DFT results

When the removal of one surface atom as H2O(g) on initially clean amorphous Al2O3 after adsorption of 7.2 HF/nm² (periodic surface cell, 1.11 nm² in area) is calculated with RPBE//r2SCAN+rVV10 (remark: not checked against measurements; a rebuilt layer, which a real surface needn't reach; an upper bound; one patch of a glass that a learned potential made), the removal energy (at the easiest site found, with any ligands taken from the surface) is 0.84 eV. We ran PBE0-D3(BJ) on the gas-phase reaction FeCp2 + NH3 → FeCp(NH2) + CpH and found that its magnitude of the transition state's imaginary frequency is 806 cm-1, its N-H distance in the transition state (breaking bond) is 1.511 Å, its Fe-C distance in the transition state (breaking bond) is 3.052 Å, its C-H distance in the transition state (forming bond) is 1.243 Å and its Fe-N distance in the transition state (forming bond) is 1.913 Å.